interstitial H in amorphous In-Ga-Zn oxide (In:Ga:Zn = 2:3:1), charge +1, as a hydroxyl whose O is bonded to Ga at 2.02 Å, Ga at 2.06 Å, Zn at 2.06 Å, with the next O 1.95 Å from H by DFT-r2SCAN (remark: a learned potential made the glass; this method's wavenumbers just missed their lab check) → harmonic O-H stretching frequency 3387 cm⁻¹, oxygen–hydrogen bond length 0.985 Å, Bader charge of the hydrogen atom 0.63 e
H interstitial in low-density amorphous InGaZnO4 (5.53 g/cm³), OH species in charge state -1, O–Zn bond length 2.05 Å, O–In bond length 2.14 Å, nonbonded H···O 1.96 Å to the next O by DFT-r2SCAN (remark: a learned potential made the glass; this method's wavenumbers just missed their lab check) → harmonic O-H stretching frequency 3570 cm⁻¹, oxygen–hydrogen bond length 0.973 Å, Bader charge of the hydrogen atom 0.60 e
amorphous indium gallium zinc oxide (In:Ga:Zn = 1:2:1 in atomic ratio) with interstitial hydrogen, in charge state +1, bonded as H–O(In)2 with O–In distances 2.12, 2.31 Å, next O 2.31 Å from H by DFT-r2SCAN (remark: a learned potential made the glass; this method's wavenumbers just missed their lab check) → harmonic O-H stretching frequency 3733 cm⁻¹, oxygen–hydrogen bond length 0.967 Å, Bader charge of the hydrogen atom 0.58 e
amorphous indium gallium tin oxide (In:Ga:Sn = 4:1:1 in atomic ratio) with interstitial hydrogen, -1 charge state, OH with O bonded to Sn (2.15 Å) and In×2 (2.24/2.26 Å), d(H···O) = 2.74 Å to the next O by DFT-r2SCAN (remark: a learned potential made the glass; this method's wavenumbers just missed their lab check) → harmonic O-H stretching frequency 3114 cm⁻¹, oxygen–hydrogen bond length 0.991 Å, Bader charge of the hydrogen atom 0.48 e
H at an interstitial site in amorphous Ga-Zn oxide (Ga:Zn = 5:1 at. ratio), OH species in charge state -1, O–Ga bond length 1.88 Å, O–Zn bond length 2.20 Å, nonbonded H···O 2.08 Å to the next O by DFT-r2SCAN (remark: a learned potential made the glass; this method's wavenumbers just missed their lab check) → harmonic O-H stretching frequency 3751 cm⁻¹, oxygen–hydrogen bond length 0.964 Å, Bader charge of the hydrogen atom 0.59 e
amorphous indium gallium zinc oxide (In:Ga:Zn = 5:1:6 in atomic ratio) with interstitial hydrogen, in charge state +1, bonded as H–O(In)2 with O–In distances 2.06, 2.42 Å, next O 1.79 Å from H by DFT-r2SCAN (remark: a learned potential made the glass; this method's wavenumbers just missed their lab check) → harmonic O-H stretching frequency 3341 cm⁻¹, oxygen–hydrogen bond length 0.983 Å, Bader charge of the hydrogen atom 0.61 e
interstitial H in amorphous In-Ga-Zn oxide (In:Ga:Zn = 3:1:2), charge +1, as a hydroxyl whose O is bonded to Zn at 1.99 Å, In at 2.16 Å, Ga at 2.30 Å, with the next O 2.39 Å from H by DFT-r2SCAN (remark: a learned potential made the glass; this method's wavenumbers just missed their lab check) → harmonic O-H stretching frequency 3624 cm⁻¹, oxygen–hydrogen bond length 0.973 Å, Bader charge of the hydrogen atom 0.61 e
H at an interstitial site in amorphous In-Ga oxide (In:Ga = 3:1 at. ratio), in charge state +1, bonded as H–O(In)3 with O–In distances 2.22, 2.42, 2.46 Å, next O 2.58 Å from H by DFT-r2SCAN (remark: a learned potential made the glass; this method's wavenumbers just missed their lab check) → harmonic O-H stretching frequency 3644 cm⁻¹, oxygen–hydrogen bond length 0.973 Å, Bader charge of the hydrogen atom 0.59 e
amorphous indium gallium zinc oxide (In:Ga:Zn = 3:2:1 in atomic ratio) with interstitial hydrogen, Q = -1, μ3-hydroxo, r(In–O) = 2.10, 2.41 Å, r(Zn–O) = 2.17 Å, shortest r(H···O′) = 1.93 Å by DFT-r2SCAN (remark: a learned potential made the glass; this method's wavenumbers just missed their lab check) → harmonic O-H stretching frequency 3491 cm⁻¹, oxygen–hydrogen bond length 0.979 Å, Bader charge of the hydrogen atom 0.60 e
H at an interstitial site in amorphous Ga-Zn oxide (Ga:Zn = 1:1 at. ratio), OH species in charge state -1, O–Ga bond length 1.86 Å, O–Zn bond length 1.94 Å, nonbonded H···O 1.71 Å to the next O by DFT-r2SCAN (remark: a learned potential made the glass; this method's wavenumbers just missed their lab check) → harmonic O-H stretching frequency 3318 cm⁻¹, oxygen–hydrogen bond length 0.983 Å, Bader charge of the hydrogen atom 0.62 e
amorphous indium gallium zinc oxide (In:Ga:Zn = 5:1:3 in atomic ratio) with interstitial hydrogen, +1 charge state, OH with O bonded to Zn (2.01 Å) and In×2 (2.17/2.30 Å), d(H···O) = 1.57 Å to the next O by DFT-r2SCAN (remark: a learned potential made the glass; this method's wavenumbers just missed their lab check) → harmonic O-H stretching frequency 2973 cm⁻¹, oxygen–hydrogen bond length 1.002 Å, Bader charge of the hydrogen atom 0.61 e
H at an interstitial site in amorphous In-Zn oxide (In:Zn = 2:1 at. ratio), q = -1, hydroxyl site: O coordinated by Zn (1.93 Å), Zn (2.19 Å), In (2.44 Å), next O 1.67 Å away from H by DFT-r2SCAN (remark: a learned potential made the glass; this method's wavenumbers just missed their lab check) → harmonic O-H stretching frequency 3253 cm⁻¹, oxygen–hydrogen bond length 0.986 Å, Bader charge of the hydrogen atom 0.60 e
amorphous indium gallium zinc oxide (In:Ga:Zn = 4:1:1 in atomic ratio) with interstitial hydrogen, OH species in charge state -1, O–Ga bond length 1.99 Å, O–In bond length 2.23 Å, nonbonded H···O 1.68 Å to the next O by DFT-r2SCAN (remark: a learned potential made the glass; this method's wavenumbers just missed their lab check) → harmonic O-H stretching frequency 3148 cm⁻¹, oxygen–hydrogen bond length 0.992 Å, Bader charge of the hydrogen atom 0.61 e
amorphous indium gallium zinc oxide (In:Ga:Zn = 10:1:1 in atomic ratio) with interstitial hydrogen, in charge state +1, bonded as H–O(In)3 with O–In distances 2.01, 2.16, 2.49 Å, next O 1.42 Å from H by DFT-r2SCAN (remark: a learned potential made the glass; this method's wavenumbers just missed their lab check) → harmonic O-H stretching frequency 2204 cm⁻¹, oxygen–hydrogen bond length 1.043 Å, Bader charge of the hydrogen atom 0.64 e
interstitial H in amorphous In-Ga oxide (In:Ga = 1:2), charge +1, as a hydroxyl whose O is bonded to Ga at 2.08 Å, In at 2.23 Å, In at 2.35 Å, with the next O 1.53 Å from H by DFT-r2SCAN (remark: a learned potential made the glass; this method's wavenumbers just missed their lab check) → harmonic O-H stretching frequency 2836 cm⁻¹, oxygen–hydrogen bond length 1.007 Å, Bader charge of the hydrogen atom 0.60 e
interstitial H in amorphous In-Zn oxide (In:Zn = 1:3), charge -1, as a hydroxyl whose O is bonded to Zn at 1.99 Å, In at 2.17 Å, with the next O 1.61 Å from H by DFT-r2SCAN (remark: a learned potential made the glass; this method's wavenumbers just missed their lab check) → harmonic O-H stretching frequency 3022 cm⁻¹, oxygen–hydrogen bond length 0.998 Å, Bader charge of the hydrogen atom 0.62 e
amorphous indium tin zinc oxide (In:Sn:Zn = 3:1:2 in atomic ratio) with interstitial hydrogen, q = -1, hydroxyl site: O coordinated by Zn (2.09 Å), Zn (2.09 Å), In (2.10 Å), next O 1.49 Å away from H by DFT-r2SCAN (remark: a learned potential made the glass; this method's wavenumbers just missed their lab check) → harmonic O-H stretching frequency 2275 cm⁻¹, oxygen–hydrogen bond length 1.042 Å, Bader charge of the hydrogen atom 0.62 e
amorphous indium gallium zinc oxide (In:Ga:Zn = 2:1:2 in atomic ratio) with interstitial hydrogen, -1 charge state, OH with O bonded to Ga (1.99 Å) and In×2 (2.25/2.30 Å), d(H···O) = 1.49 Å to the next O by DFT-r2SCAN (remark: a learned potential made the glass; this method's wavenumbers just missed their lab check) → harmonic O-H stretching frequency 2536 cm⁻¹, oxygen–hydrogen bond length 1.025 Å, Bader charge of the hydrogen atom 0.64 e
H at an interstitial site in amorphous In-Ga oxide (In:Ga = 1:5 at. ratio), OH species in charge state -1, O–Ga bond length 1.86 Å, O–In bond length 2.11 Å, nonbonded H···O 1.62 Å to the next O by DFT-r2SCAN (remark: a learned potential made the glass; this method's wavenumbers just missed their lab check) → harmonic O-H stretching frequency 3269 cm⁻¹, oxygen–hydrogen bond length 0.986 Å, Bader charge of the hydrogen atom 0.62 e
amorphous indium gallium zinc oxide (In:Ga:Zn = 4:2:3 in atomic ratio) with interstitial hydrogen, -1 charge state, OH with O bonded to Ga (1.95 Å) and Zn×2 (2.02/2.25 Å), d(H···O) = 1.86 Å to the next O by DFT-r2SCAN (remark: a learned potential made the glass; this method's wavenumbers just missed their lab check) → harmonic O-H stretching frequency 3472 cm⁻¹, oxygen–hydrogen bond length 0.979 Å, Bader charge of the hydrogen atom 0.61 e
amorphous indium gallium zinc oxide (In:Ga:Zn = 2:1:1 in atomic ratio) with interstitial hydrogen, +1 charge state, OH with O bonded to Zn (2.01 Å) and In×2 (2.29/2.40 Å), d(H···O) = 1.77 Å to the next O by DFT-r2SCAN (remark: a learned potential made the glass; this method's wavenumbers just missed their lab check) → harmonic O-H stretching frequency 3179 cm⁻¹, oxygen–hydrogen bond length 0.993 Å, Bader charge of the hydrogen atom 0.59 e
interstitial H in amorphous Ga2O3, charge +1, as a hydroxyl whose O is bonded to Ga at 1.87 Å, Ga at 2.22 Å, with the next O 2.55 Å from H by DFT-r2SCAN (remark: a learned potential made the glass; this method's wavenumbers just missed their lab check) → harmonic O-H stretching frequency 3711 cm⁻¹, oxygen–hydrogen bond length 0.969 Å, Bader charge of the hydrogen atom 0.59 e
interstitial H in amorphous In-Ga-Zn oxide (In:Ga:Zn = 1:4:1), charge -1, as a hydroxyl whose O is bonded to Ga at 1.82 Å, In at 2.35 Å, with the next O 1.65 Å from H by DFT-r2SCAN (remark: a learned potential made the glass; this method's wavenumbers just missed their lab check) → harmonic O-H stretching frequency 3232 cm⁻¹, oxygen–hydrogen bond length 0.987 Å, Bader charge of the hydrogen atom 0.62 e
amorphous indium gallium zinc oxide (In:Ga:Zn = 3:1:1 in atomic ratio) with interstitial hydrogen, -1 charge state, OH with O bonded to Zn (2.14 Å) and In×2 (2.16/2.22 Å), d(H···O) = 1.5 Å to the next O by DFT-r2SCAN (remark: a learned potential made the glass; this method's wavenumbers just missed their lab check) → harmonic O-H stretching frequency 2892 cm⁻¹, oxygen–hydrogen bond length 1.005 Å, Bader charge of the hydrogen atom 0.63 e
H at an interstitial site in amorphous In-Ga oxide (In:Ga = 1:1 at. ratio), -1 charge state, OH with O bonded to Ga (2.09 Å) and In×2 (2.40/2.40 Å), d(H···O) = 2.25 Å to the next O by DFT-r2SCAN (remark: a learned potential made the glass; this method's wavenumbers just missed their lab check) → harmonic O-H stretching frequency 3630 cm⁻¹, oxygen–hydrogen bond length 0.973 Å, Bader charge of the hydrogen atom 0.58 e
H at an interstitial site in amorphous In-Zn oxide (In:Zn = 1:5 at. ratio), q = -1, hydroxyl site: O coordinated by Zn (1.96 Å), Zn (2.03 Å), In (2.46 Å), next O 1.83 Å away from H by DFT-r2SCAN (remark: a learned potential made the glass; this method's wavenumbers just missed their lab check) → harmonic O-H stretching frequency 3473 cm⁻¹, oxygen–hydrogen bond length 0.976 Å, Bader charge of the hydrogen atom 0.57 e
H at an interstitial site in amorphous In-Ga oxide (In:Ga = 2:1 at. ratio), in charge state -1, bonded as H–O(In)3 with O–In distances 2.19, 2.20, 2.34 Å, next O 1.87 Å from H by DFT-r2SCAN (remark: a learned potential made the glass; this method's wavenumbers just missed their lab check) → harmonic O-H stretching frequency 3570 cm⁻¹, oxygen–hydrogen bond length 0.974 Å, Bader charge of the hydrogen atom 0.60 e
amorphous indium gallium zinc oxide (In:Ga:Zn = 2:1:3 in atomic ratio) with interstitial hydrogen, +1 charge state, OH with O bonded to Zn (2.03 Å) and In×2 (2.16/2.41 Å), d(H···O) = 1.54 Å to the next O by DFT-r2SCAN (remark: a learned potential made the glass; this method's wavenumbers just missed their lab check) → harmonic O-H stretching frequency 2636 cm⁻¹, oxygen–hydrogen bond length 1.019 Å, Bader charge of the hydrogen atom 0.63 e
interstitial H in non-crystalline In2O3, in charge state -1, bonded as H–O(In)3 with O–In distances 2.31, 2.32, 2.49 Å, next O 2.21 Å from H by DFT-r2SCAN (remark: a learned potential made the glass; this method's wavenumbers just missed their lab check) → harmonic O-H stretching frequency 3650 cm⁻¹, oxygen–hydrogen bond length 0.970 Å, Bader charge of the hydrogen atom 0.55 e
H at an interstitial site in amorphous In-Zn oxide (In:Zn = 5:1 at. ratio), in charge state -1, bonded as H–O(In)3 with O–In distances 2.17, 2.17, 2.18 Å, next O 1.34 Å from H by DFT-r2SCAN (remark: a learned potential made the glass; this method's wavenumbers just missed their lab check) → harmonic O-H stretching frequency 2147 cm⁻¹, oxygen–hydrogen bond length 1.048 Å, Bader charge of the hydrogen atom 0.65 e
interstitial H in amorphous In-Ga-Zn oxide (In:Ga:Zn = 2:2:1), charge +1, as a hydroxyl whose O is bonded to Ga at 1.88 Å, Ga at 1.96 Å, with the next O 1.85 Å from H by DFT-r2SCAN (remark: a learned potential made the glass; this method's wavenumbers just missed their lab check) → harmonic O-H stretching frequency 3228 cm⁻¹, oxygen–hydrogen bond length 0.991 Å, Bader charge of the hydrogen atom 0.62 e
H at an interstitial site in amorphous Ga-Zn oxide (Ga:Zn = 2:1 at. ratio), OH species in charge state +1, O–Ga bond length 1.83 Å, O–Zn bond length 1.95 Å, nonbonded H···O 1.53 Å to the next O by DFT-r2SCAN (remark: a learned potential made the glass; this method's wavenumbers just missed their lab check) → harmonic O-H stretching frequency 2764 cm⁻¹, oxygen–hydrogen bond length 1.012 Å, Bader charge of the hydrogen atom 0.63 e